First-principles data

compound & symmetry & case & method & remark & interatomic distance d_C–O from the defect C, averaged over 3 adjacent O atoms [angstrom] \\
\hline
alpha-Al2O3 & R-3c & C on Al's site next to a vacancy of Al, charge +2, C1 but nearly C3 symmetry & HSE06 at r2SCAN's lattice & the ground state's spin is unsure & 1.284 \\